Computed values

[PBEsol] LiCuS in Cmcm: volume = 14.3 A^3/atom
[AM05] Ga4PAsSb2 in Pmm2: Debye characteristic temperature from elastic data = 298.6 K
[PBEsol] ZrVRu2 in #123 (remark: without LO-TO splitting): highest phonon wavenumber at q = 0 (without LO–TO splitting) = 291 1/cm
[PBEsol] Cd3Mg2SSe4 in #160 (remark: without LO-TO splitting): highest phonon wavenumber at q = 0 (without LO–TO splitting) = 307 1/cm
[PET-OMat-S (machine-learned potential)] Mg2CoZnCu2 in #12: isotropic aggregate V_S = 2.830 km/s, Debye characteristic temperature from elastic data = 385.7 K
[PBEsol] BaIn2Ga2 in #139: volume = 25.1 A^3/atom
[r2SCAN] silver indium telluride (AgInTe2) in #121, biaxially strained by -0.5% in the (110) plane: strain energy E_s = 0.266 meV atom⁻¹, mean biaxial stress (tension positive) = -0.244 GPa
[HISS] Pb2MgSnSe4 in #10: calculated E_g^dir = 0.281 eV
[SevenNet-0 (machine-learned potential)] Ba2N2H in #15, biaxially strained by -1% in the (001) plane: volume = 21.6 A^3/atom
[r2SCAN] NaMg2AlTe4 in I-42m: CBM effective mass = 0.21 mₑ
[r2SCAN] LiIO3 in P63, +1.6% biaxial strain in the (0001) plane, other dimensions held (remark: without LO-TO splitting): highest phonon wavenumber at q = 0 (without LO–TO splitting) = 812 1/cm; vs experimental value: unstrained LiIO3 (P63): highest zone-centre phonon = 848 cm⁻¹ (single crystal, E1 polar mode, Raman)
[MACE-MPA-0 (machine-learned potential)] La3SnO in #44: arithmetic mean of the Voigt and Reuss shear moduli = 19.74 GPa, Hill-averaged Young's modulus = 51.86 GPa, ν (Hill average) = 0.314, longitudinal wave velocity of the polycrystalline aggregate = 3.352 km/s, isotropic aggregate V_S = 1.747 km/s, Debye characteristic temperature from elastic data = 190.9 K